Computed values

r2SCAN-D4//ωB97X-D3(BJ) gives the loss of H⁻ on electron attachment to an isolated SiH2=NH molecule to leave neutral SiHNH (parent molecule: silanimine) (remark: not checked against measurements) a thermodynamic threshold energy at 0 K of 2.55 eV.